Relaxed structures from a DFT study of Fe on Ga's site at the threading edge (a-type) dislocation in GaN (P63mc)

They can include metastable forms and reference structures, such as a clean host or a free molecule. Learned potentials proposed many of the starting structures, and made any amorphous part.

The defect in the dipole's cell (FeGa339N340, charge -1, net moment 4 μB), relaxed in r2SCAN:
680
Lattice="27.1075 0 -0.0001 1.6682 27.6389 -0.0003 0 0 10.3674" pbc="T T T"
Ga 19.48 0.18 0.001
Ga 22.833 0.219 0
Ga 16.123 0.274 0.001
Ga 26.235 0.378 0
Ga 12.718 0.482 0.001
Ga 2.537 0.553 0
Ga 5.94 0.694 0
Ga 9.313 0.668 0.001
Ga 17.841 2.932 -0.001
Ga 21.152 2.904 -0.001
Ga 7.633 3.457 0
Ga 7.614 17.426 -0.001
Ga 10.707 17.378 0
Ga 12.341 20.103 -0.001
Ga 6.03 20.168 -0.001
Ga 9.195 20.174 0
Ga 21.112 22.187 0.036
Ga 19.443 25.101 0.003
Ga 22.834 25.072 0.003
Ga 16.007 25.345 0.001
Ga 26.277 25.279 0.001
Ga 2.574 25.457 -0.001
Ga 12.621 25.533 0
Ga 5.944 25.589 -0.001
Ga 9.28 25.619 0
Fe 21.167 19.444 0.095
N 18.026 8.427 1.946
N 21.158 8.381 1.946
N 24.296 8.431 1.945
N 14.931 8.564 1.947
N 27.402 8.573 1.944
N 3.318 8.797 1.936
N 11.914 8.778 1.94
N 6.135 9.195 1.888
N 9.096 9.176 1.892
N 19.626 11.177 1.935
N 22.693 11.174 1.934
N 16.587 11.309 1.938
N 25.739 11.305 1.936
N 1.626 11.535 1.937
N 13.598 11.53 1.939
N 4.561 11.829 1.923
N 10.667 11.817 1.925
N 7.618 11.942 1.919
N 21.159 13.921 1.918
N 18.146 14.038 1.926
N 24.177 14.023 1.924
N 15.176 14.288 1.937
N 27.15 14.279 1.934
N 3.021 14.523 1.934
N 12.201 14.523 1.935
N 6.072 14.659 1.933
N 9.158 14.659 1.934
N 19.679 16.726 1.899
N 22.644 16.702 1.894
N 16.751 17.041 1.931
N 25.572 17.018 1.927
N 1.458 17.243 1.936
N 13.759 17.255 1.939
N 4.515 17.384 1.94
N 7.614 17.433 1.941
N 10.71 17.39 1.941
N 21.174 19.543 1.948
N 23.907 19.75 1.917
N 18.416 19.78 1.922
N 26.897 19.949 1.934
N 15.42 19.977 1.938
N 2.885 20.087 1.942
N 12.332 20.108 1.945
N 6.033 20.166 1.946
N 9.192 20.174 1.947
N 19.48 0.167 1.969
N 22.835 0.201 1.967
N 16.122 0.257 1.969
N 26.235 0.345 1.964
N 2.537 0.52 1.965
N 12.719 0.452 1.968
N 9.313 0.647 1.972
N 5.94 0.673 1.971
N 17.84 2.916 1.963
N 21.152 2.888 1.962
N 24.482 2.947 1.962
N 14.498 3.034 1.965
N 0.749 3.085 1.963
N 11.095 3.236 1.97
N 4.168 3.274 1.968
N 7.633 3.447 1.983
N 19.527 5.624 1.957
N 22.786 5.631 1.956
N 16.265 5.697 1.959
N 26.066 5.716 1.958
N 12.963 5.849 1.964
N 2.285 5.877 1.962
N 9.559 6.122 1.976
N 5.702 6.15 1.974
N 21.123 22.326 2.009
N 17.55 22.542 1.967
N 24.73 22.499 1.964
N 14.179 22.749 1.958
N 28.124 22.698 1.955
N 4.331 22.834 1.955
N 7.613 22.894 1.956
N 10.885 22.866 1.957
N 19.434 25.109 1.975
N 22.845 25.081 1.975
N 26.28 25.248 1.965
N 16.006 25.317 1.967
N 2.576 25.427 1.961
N 12.619 25.511 1.964
N 5.943 25.565 1.962
N 9.279 25.599 1.964
Ga 19.735 18.539 2.539
Ga 22.593 18.508 2.534
Ga 19.49 2.014 2.593
Ga 22.825 2.046 2.592
Ga 16.149 2.104 2.593
Ga 26.196 2.18 2.593
Ga 12.761 2.296 2.595
Ga 2.493 2.358 2.595
Ga 5.925 2.532 2.598
Ga 9.335 2.507 2.599
Ga 21.157 4.729 2.591
Ga 17.88 4.758 2.592
Ga 24.443 4.786 2.591
Ga 0.659 4.919 2.591
Ga 14.58 4.874 2.592
Ga 4.054 5.111 2.596
Ga 11.205 5.076 2.597
Ga 7.643 5.313 2.636
Ga 16.432 7.537 2.593
Ga 19.577 7.465 2.591
Ga 22.741 7.471 2.591
Ga 25.896 7.553 2.591
Ga 1.899 7.7 2.593
Ga 13.334 7.677 2.594
Ga 4.91 7.911 2.593
Ga 10.32 7.89 2.595
Ga 21.159 10.217 2.588
Ga 18.07 10.265 2.59
Ga 24.252 10.267 2.589
Ga 15.024 10.407 2.591
Ga 27.307 10.414 2.589
Ga 3.195 10.639 2.587
Ga 12.033 10.623 2.589
Ga 6.113 10.984 2.587
Ga 9.115 10.971 2.588
Ga 19.625 13.003 2.582
Ga 22.693 13.001 2.581
Ga 16.595 13.147 2.585
Ga 25.731 13.14 2.584
Ga 1.605 13.38 2.585
Ga 13.618 13.378 2.587
Ga 4.579 13.642 2.589
Ga 10.647 13.633 2.59
Ga 7.615 13.743 2.59
Ga 21.156 15.733 2.564
Ga 24.185 15.846 2.569
Ga 18.138 15.865 2.571
Ga 15.193 16.137 2.584
Ga 27.133 16.125 2.582
Ga 3.021 16.352 2.588
Ga 12.201 16.354 2.589
Ga 6.075 16.479 2.59
Ga 9.153 16.479 2.591
Ga 16.86 18.889 2.581
Ga 25.46 18.861 2.577
Ga 1.372 19.079 2.586
Ga 13.842 19.093 2.588
Ga 4.476 19.214 2.588
Ga 10.747 19.221 2.59
Ga 7.614 19.262 2.589
Ga 23.041 21.439 2.565
Ga 19.227 21.487 2.57
Ga 26.49 21.747 2.574
Ga 15.801 21.782 2.577
Ga 2.708 21.91 2.583
Ga 12.501 21.934 2.585
Ga 5.985 21.996 2.587
Ga 9.241 22.005 2.588
Ga 21.134 24.176 2.586
Ga 24.601 24.322 2.585
Ga 17.674 24.369 2.586
Ga 28.021 24.522 2.586
Ga 14.271 24.581 2.588
Ga 4.286 24.666 2.588
Ga 7.616 24.73 2.59
Ga 10.93 24.702 2.589
Ga 22.83 26.935 2.591
Ga 19.455 26.964 2.591
Ga 26.231 27.082 2.591
Ga 16.052 27.157 2.593
Ga 2.534 27.259 2.592
Ga 5.932 27.408 2.592
Ga 9.29 27.446 2.593
Ga 12.651 27.355 2.593
Ga 7.609 8.458 2.719
N 21.158 4.745 4.549
N 24.442 4.805 4.549
N 16.439 7.531 4.538
N 19.579 7.464 4.539
N 22.74 7.472 4.538
N 25.89 7.551 4.536
N 1.88 7.689 4.532
N 13.351 7.663 4.535
N 4.874 7.885 4.522
N 10.354 7.862 4.525
N 7.607 8.162 4.511
N 18.064 10.249 4.531
N 21.159 10.205 4.53
N 24.258 10.253 4.53
N 15.014 10.384 4.532
N 27.316 10.393 4.53
N 3.205 10.618 4.527
N 12.022 10.6 4.53
N 6.128 10.942 4.505
N 9.099 10.925 4.508
N 19.615 12.98 4.519
N 22.701 12.978 4.518
N 16.573 13.117 4.524
N 25.752 13.113 4.522
N 1.624 13.356 4.528
N 13.598 13.352 4.53
N 4.595 13.617 4.522
N 10.63 13.607 4.524
N 7.615 13.72 4.519
N 21.155 15.696 4.495
N 18.105 15.822 4.505
N 24.215 15.806 4.502
N 15.176 16.11 4.528
N 27.149 16.1 4.525
N 3.035 16.333 4.529
N 12.187 16.332 4.531
N 6.08 16.465 4.53
N 9.147 16.464 4.53
N 22.651 18.433 4.455
N 19.668 18.458 4.461
N 25.462 18.837 4.518
N 16.855 18.862 4.522
N 1.374 19.064 4.533
N 13.839 19.076 4.536
N 4.478 19.207 4.537
N 10.745 19.212 4.538
N 7.614 19.257 4.538
N 15.798 21.792 4.55
N 26.495 21.76 4.546
N 2.709 21.922 4.546
N 12.501 21.942 4.548
N 5.986 22.007 4.547
N 9.242 22.014 4.547
N 19.49 2.04 4.557
N 16.146 2.13 4.558
N 22.828 2.073 4.555
N 26.198 2.214 4.554
N 12.757 2.328 4.561
N 2.495 2.393 4.559
N 9.331 2.531 4.569
N 5.927 2.556 4.569
N 17.882 4.773 4.55
N 0.654 4.942 4.55
N 14.584 4.893 4.553
N 4.049 5.137 4.56
N 11.207 5.101 4.562
N 7.638 5.325 4.594
N 19.201 21.523 4.559
N 23.075 21.49 4.555
N 21.135 24.194 4.575
N 17.67 24.41 4.558
N 24.605 24.368 4.556
N 14.268 24.608 4.554
N 28.025 24.556 4.551
N 4.29 24.692 4.552
N 10.929 24.723 4.553
N 7.617 24.751 4.553
N 19.454 26.993 4.564
N 22.83 26.965 4.563
N 26.236 27.12 4.556
N 16.046 27.192 4.56
N 2.538 27.296 4.555
N 5.935 27.437 4.558
N 12.645 27.384 4.56
N 9.289 27.471 4.56
Ga 19.48 0.187 5.185
Ga 22.835 0.225 5.185
Ga 16.121 0.28 5.186
Ga 26.234 0.377 5.184
Ga 12.718 0.48 5.185
Ga 2.537 0.553 5.184
Ga 5.94 0.694 5.184
Ga 9.314 0.667 5.184
Ga 17.84 2.934 5.183
Ga 21.153 2.906 5.183
Ga 24.482 2.97 5.182
Ga 0.747 3.114 5.182
Ga 14.499 3.057 5.183
Ga 4.167 3.307 5.182
Ga 11.095 3.266 5.182
Ga 7.633 3.457 5.184
Ga 19.53 5.633 5.18
Ga 22.785 5.642 5.18
Ga 16.271 5.705 5.179
Ga 26.061 5.728 5.177
Ga 2.277 5.889 5.173
Ga 12.971 5.857 5.175
Ga 9.558 6.146 5.172
Ga 5.704 6.179 5.17
Ga 18.027 8.421 5.181
Ga 21.158 8.379 5.18
Ga 24.295 8.426 5.18
Ga 14.936 8.549 5.182
Ga 27.397 8.561 5.181
Ga 3.308 8.777 5.18
Ga 11.922 8.755 5.182
Ga 6.164 9.139 5.159
Ga 9.063 9.118 5.162
Ga 19.622 11.166 5.179
Ga 22.697 11.164 5.178
Ga 16.578 11.291 5.18
Ga 25.748 11.289 5.179
Ga 1.634 11.515 5.178
Ga 13.589 11.508 5.179
Ga 4.579 11.803 5.175
Ga 10.648 11.789 5.176
Ga 7.617 11.918 5.175
Ga 21.158 13.905 5.172
Ga 18.131 14.015 5.176
Ga 24.191 14.003 5.175
Ga 15.163 14.267 5.177
Ga 27.163 14.26 5.175
Ga 3.036 14.504 5.179
Ga 12.187 14.501 5.18
Ga 6.078 14.645 5.18
Ga 9.151 14.644 5.181
Ga 19.66 16.675 5.168
Ga 22.66 16.657 5.166
Ga 16.748 17.02 5.173
Ga 25.573 17.001 5.171
Ga 1.461 17.227 5.18
Ga 13.756 17.237 5.182
Ga 4.518 17.374 5.182
Ga 7.614 17.426 5.183
Ga 10.706 17.379 5.184
Ga 18.459 19.748 5.173
Ga 23.859 19.722 5.167
Ga 26.87 19.938 5.18
Ga 15.443 19.963 5.182
Ga 2.873 20.085 5.182
Ga 12.343 20.103 5.183
Ga 6.029 20.168 5.183
Ga 9.195 20.174 5.183
Ga 21.124 22.318 5.228
Ga 24.717 22.523 5.173
Ga 17.563 22.562 5.177
Ga 28.111 22.718 5.177
Ga 14.191 22.763 5.179
Ga 4.326 22.851 5.18
Ga 7.613 22.908 5.182
Ga 10.891 22.879 5.182
Ga 19.438 25.125 5.192
Ga 22.841 25.098 5.191
Ga 16.01 25.342 5.185
Ga 26.274 25.277 5.184
Ga 2.572 25.456 5.183
Ga 12.623 25.532 5.183
Ga 5.943 25.588 5.183
Ga 9.28 25.618 5.183
Ga 21.167 19.171 5.269
N 26.235 0.346 7.147
N 2.537 0.521 7.149
N 17.84 2.916 7.147
N 21.152 2.887 7.146
N 24.481 2.946 7.146
N 14.499 3.033 7.149
N 0.749 3.085 7.146
N 19.527 5.624 7.14
N 22.786 5.631 7.14
N 16.265 5.697 7.143
N 26.066 5.716 7.141
N 12.963 5.849 7.148
N 2.285 5.877 7.146
N 18.026 8.427 7.13
N 21.158 8.381 7.129
N 24.296 8.431 7.129
N 14.931 8.563 7.13
N 27.402 8.573 7.128
N 3.318 8.797 7.12
N 11.914 8.778 7.123
N 6.135 9.195 7.072
N 9.096 9.176 7.075
N 19.626 11.177 7.119
N 22.693 11.175 7.118
N 16.587 11.309 7.122
N 25.739 11.305 7.12
N 1.626 11.535 7.121
N 13.598 11.53 7.123
N 4.561 11.829 7.106
N 10.667 11.817 7.109
N 7.618 11.942 7.103
N 21.159 13.922 7.101
N 18.145 14.038 7.11
N 24.178 14.024 7.108
N 15.176 14.288 7.12
N 27.15 14.279 7.117
N 3.021 14.523 7.117
N 12.201 14.522 7.119
N 6.072 14.659 7.117
N 9.158 14.659 7.117
N 19.677 16.722 7.083
N 22.645 16.701 7.08
N 16.752 17.04 7.114
N 25.57 17.018 7.11
N 1.458 17.243 7.12
N 13.76 17.255 7.123
N 4.515 17.384 7.123
N 7.614 17.433 7.125
N 10.71 17.39 7.125
N 21.17 19.479 7.054
N 18.414 19.781 7.097
N 23.908 19.752 7.09
N 26.896 19.948 7.118
N 15.42 19.976 7.122
N 2.885 20.087 7.126
N 12.332 20.108 7.128
N 6.033 20.166 7.13
N 9.192 20.174 7.131
N 17.54 22.547 7.138
N 24.744 22.507 7.134
N 14.176 22.75 7.139
N 28.127 22.699 7.135
N 4.332 22.834 7.138
N 7.613 22.894 7.139
N 10.885 22.866 7.14
N 26.282 25.249 7.147
N 16.004 25.318 7.15
N 2.576 25.427 7.144
N 12.619 25.511 7.148
N 5.943 25.565 7.146
N 9.279 25.599 7.147
N 19.481 0.165 7.152
N 22.835 0.199 7.151
N 16.123 0.255 7.153
N 12.719 0.452 7.152
N 9.313 0.647 7.155
N 5.94 0.673 7.154
N 11.095 3.236 7.154
N 4.168 3.274 7.152
N 7.633 3.447 7.166
N 9.559 6.122 7.159
N 5.702 6.15 7.157
N 21.125 22.306 7.184
N 19.435 25.103 7.163
N 22.844 25.075 7.162
Ga 22.602 18.512 7.746
Ga 19.49 2.013 7.777
Ga 22.824 2.044 7.776
Ga 16.149 2.102 7.777
Ga 26.196 2.181 7.777
Ga 12.761 2.296 7.779
Ga 2.493 2.359 7.779
Ga 5.925 2.532 7.782
Ga 9.335 2.507 7.782
Ga 21.156 4.728 7.775
Ga 17.88 4.758 7.775
Ga 24.443 4.785 7.775
Ga 0.659 4.919 7.775
Ga 14.58 4.874 7.776
Ga 4.054 5.111 7.78
Ga 11.205 5.076 7.781
Ga 7.643 5.313 7.819
Ga 16.432 7.537 7.777
Ga 19.578 7.465 7.775
Ga 22.741 7.471 7.775
Ga 25.896 7.553 7.775
Ga 1.899 7.7 7.777
Ga 13.334 7.677 7.778
Ga 4.91 7.911 7.777
Ga 10.32 7.89 7.779
Ga 21.159 10.217 7.772
Ga 18.07 10.265 7.774
Ga 24.252 10.268 7.773
Ga 15.024 10.407 7.775
Ga 27.307 10.414 7.774
Ga 3.195 10.639 7.771
Ga 12.033 10.623 7.772
Ga 6.113 10.984 7.771
Ga 9.115 10.971 7.772
Ga 19.625 13.004 7.767
Ga 22.693 13.001 7.766
Ga 16.595 13.146 7.771
Ga 25.731 13.14 7.769
Ga 1.605 13.38 7.769
Ga 13.618 13.378 7.77
Ga 4.579 13.642 7.773
Ga 10.647 13.633 7.774
Ga 7.615 13.743 7.773
Ga 21.156 15.734 7.756
Ga 24.184 15.846 7.765
Ga 18.138 15.864 7.768
Ga 15.193 16.137 7.769
Ga 27.132 16.125 7.766
Ga 3.021 16.352 7.772
Ga 12.201 16.353 7.774
Ga 6.075 16.479 7.774
Ga 9.153 16.479 7.775
Ga 19.723 18.539 7.75
Ga 16.86 18.888 7.77
Ga 25.459 18.861 7.767
Ga 1.372 19.078 7.771
Ga 13.842 19.093 7.773
Ga 4.476 19.214 7.772
Ga 10.747 19.22 7.773
Ga 7.614 19.262 7.773
Ga 19.181 21.495 7.76
Ga 23.105 21.452 7.761
Ga 26.501 21.748 7.759
Ga 15.793 21.782 7.762
Ga 2.711 21.91 7.766
Ga 12.499 21.934 7.768
Ga 5.986 21.996 7.77
Ga 9.241 22.005 7.771
Ga 21.135 24.156 7.791
Ga 24.607 24.326 7.773
Ga 17.67 24.371 7.774
Ga 28.023 24.522 7.771
Ga 14.27 24.581 7.772
Ga 4.287 24.666 7.772
Ga 7.616 24.73 7.773
Ga 10.93 24.702 7.773
Ga 22.828 26.931 7.778
Ga 19.457 26.96 7.779
Ga 26.232 27.083 7.776
Ga 16.051 27.157 7.777
Ga 2.534 27.259 7.775
Ga 5.932 27.408 7.776
Ga 9.289 27.446 7.776
Ga 12.65 27.355 7.776
Ga 7.609 8.458 7.902
N 19.702 18.491 9.645
N 22.617 18.466 9.639
N 19.49 2.035 9.741
N 16.148 2.127 9.742
N 22.826 2.069 9.739
N 26.198 2.215 9.738
N 12.757 2.328 9.745
N 2.495 2.393 9.742
N 21.157 4.743 9.733
N 17.882 4.772 9.734
N 24.442 4.804 9.732
N 0.654 4.942 9.734
N 14.585 4.892 9.737
N 4.049 5.137 9.743
N 11.208 5.101 9.746
N 16.439 7.531 9.722
N 19.579 7.464 9.723
N 22.74 7.471 9.722
N 25.889 7.551 9.72
N 1.88 7.689 9.715
N 13.351 7.664 9.718
N 4.874 7.885 9.706
N 10.354 7.863 9.709
N 7.607 8.162 9.695
N 18.065 10.25 9.715
N 21.159 10.205 9.714
N 24.257 10.254 9.714
N 15.016 10.386 9.716
N 27.314 10.395 9.714
N 3.205 10.618 9.711
N 12.022 10.6 9.714
N 6.128 10.942 9.689
N 9.099 10.925 9.691
N 19.617 12.983 9.703
N 22.699 12.981 9.702
N 16.578 13.122 9.709
N 25.747 13.117 9.707
N 1.623 13.355 9.712
N 13.6 13.352 9.714
N 4.595 13.617 9.706
N 10.631 13.607 9.707
N 7.615 13.72 9.703
N 21.155 15.703 9.68
N 18.123 15.834 9.697
N 24.198 15.817 9.694
N 15.179 16.109 9.712
N 27.147 16.099 9.709
N 3.034 16.332 9.713
N 12.188 16.332 9.715
N 6.08 16.465 9.713
N 9.147 16.464 9.714
N 25.466 18.833 9.704
N 16.853 18.86 9.71
N 1.377 19.063 9.717
N 13.837 19.075 9.72
N 4.479 19.207 9.721
N 10.744 19.212 9.722
N 7.614 19.257 9.722
N 19.101 21.537 9.728
N 23.182 21.495 9.724
N 15.773 21.795 9.733
N 26.52 21.763 9.73
N 2.716 21.922 9.73
N 12.494 21.943 9.732
N 5.988 22.007 9.73
N 9.24 22.014 9.731
N 17.658 24.414 9.743
N 24.616 24.371 9.742
N 14.264 24.61 9.738
N 28.029 24.558 9.735
N 4.291 24.693 9.736
N 10.927 24.724 9.737
N 7.617 24.751 9.736
N 19.456 26.98 9.749
N 22.826 26.951 9.748
N 26.238 27.122 9.74
N 16.044 27.195 9.743
N 2.539 27.297 9.739
N 5.935 27.438 9.742
N 12.644 27.386 9.744
N 9.288 27.471 9.743
N 9.331 2.532 9.753
N 5.927 2.557 9.752
N 7.638 5.325 9.778
N 21.133 24.137 9.768
Ga 6.164 9.139 10.343
Ga 9.063 9.118 10.345
Ga 19.687 16.732 10.342
Ga 22.636 16.714 10.338
Ga 23.85 19.718 10.35
Ga 24.481 2.968 10.365
Ga 0.747 3.115 10.365
Ga 14.5 3.055 10.366
Ga 4.167 3.307 10.365
Ga 11.095 3.266 10.366
Ga 19.53 5.633 10.364
Ga 22.784 5.641 10.363
Ga 16.271 5.704 10.363
Ga 26.061 5.728 10.361
Ga 2.277 5.89 10.357
Ga 12.971 5.857 10.358
Ga 9.558 6.146 10.356
Ga 5.704 6.179 10.354
Ga 18.028 8.422 10.365
Ga 21.158 8.38 10.364
Ga 24.294 8.427 10.364
Ga 14.936 8.55 10.366
Ga 27.396 8.562 10.364
Ga 3.308 8.777 10.363
Ga 11.923 8.755 10.365
Ga 19.623 11.169 10.362
Ga 22.696 11.167 10.362
Ga 16.58 11.295 10.364
Ga 25.746 11.293 10.362
Ga 1.633 11.515 10.361
Ga 13.59 11.508 10.363
Ga 4.579 11.802 10.359
Ga 10.648 11.789 10.36
Ga 7.617 11.918 10.358
Ga 21.159 13.916 10.355
Ga 18.138 14.026 10.358
Ga 24.184 14.014 10.357
Ga 15.165 14.267 10.36
Ga 27.161 14.261 10.358
Ga 3.035 14.503 10.363
Ga 12.188 14.501 10.364
Ga 6.078 14.645 10.364
Ga 9.152 14.644 10.364
Ga 16.755 17.021 10.355
Ga 25.567 17 10.353
Ga 1.459 17.226 10.363
Ga 13.758 17.236 10.365
Ga 4.517 17.374 10.366
Ga 18.469 19.748 10.353
Ga 26.872 19.937 10.362
Ga 15.442 19.963 10.365
Ga 2.875 20.085 10.365
Ga 24.747 22.522 10.364
Ga 17.533 22.563 10.365
Ga 28.122 22.719 10.363
Ga 14.18 22.765 10.364
Ga 4.33 22.851 10.365
Ga 7.613 22.908 10.366
Ga 10.888 22.879 10.366
